DFT results

1. a-InGaZnO4 obtained at a quenching rate of 270 K ps⁻¹, O atom (neighbours Zn at 1.98 Å (which has 4 O), Zn at 1.98 Å (5 O), In at 2.08 Å (4 O), Zn at 2.19 Å (4 O); 3.14 Å from the defect) at an O vacancy holding one H (charge -1; as H on metal; the missing O was bonded to 2 In and 1 Ga; nearest metals Ga at 1.6 Å, In at 2.1 Å, In at 2.7 Å, Ga at 3.5 Å and Ga at 3.6 Å): LAK on r²SCAN geometries (remark: such values missed their lab check; a learned potential made the glass; it may ionize in a larger cell; metals trap two of the electrons, and in HSE06 such forms are almost never as stable as charge +1) quadrupole coupling C_Q of ¹⁷O -2.91 MHz, field-gradient asymmetry η 0.51